Calculated properties

We ran HSE06-D3(BJ)//r²SCAN+rVV10 on the etch step (*O)2SiCl2 + Cl2(g) → (*O)SiCl3 + *OCl (Cl2 breaking the Si-O back bond; once the site has reacted with 1 HCl) on α-cristobalite SiO2(101) with 4.9 Cl per nm² (1.63 nm² cell) (remark: r2SCAN+rVV10 missed its lab check on barriers; a lower path may exist) and found that its E(TS) − E(adsorbed reactants) is 2.91 eV, its E_TS (relative to separated reactants) is 2.62 eV, its backward barrier is 1.32 eV and its overall forward barrier (maximum energy rise between any two states in reaction order) is 2.91 eV.
We ran HSE06-D3(BJ)//r²SCAN+rVV10 on the etch step (*Si)3Si(OH) + HBr(g) → (*Si)3SiBr + H2O(g) (HBr replacing OH) on (111) face of silicon with all top-layer atoms singly terminated by OH (simulation cell of 1.15 nm²) (remark: r2SCAN+rVV10 missed its lab check on barriers; a higher saddle may lie on the way; the saddle covers only a later part of the step) and found that its E(TS) − E(adsorbed reactants) is 0.58 eV.
When the etch step (*Ge)2GeF2 + HF(g) + HF(g) → (*Ge)GeF3 + *GeH + HF(g) (HF breaking the Ge-Ge back bond, with a second HF as the proton's relay; once the site has reacted with 1 HF) on Ge(111), with one H on each top Ge atom (1.25 nm² cell) is calculated with r²SCAN+rVV10 (remark: this method missed its lab check on barriers; a lower path may exist), the E(TS) − E(adsorbed reactants) is 2.34 eV, the E_TS (relative to separated reactants) is 1.34 eV and the activation energy of the reverse reaction starting from the adsorbed products is 1.79 eV.